Computed values

Formula & Symmetry & Case & Functional & Total magnetic moment per atom [μ_B/atom] \\
\hline
tetragonal U4Ir4TlIn & No. 83 & - & LDA & 0.16 \\
trigonal CsScMnBr6(11-20) slab & No. 149 & film thickness 6.8 Å & r²SCAN & 0.56 \\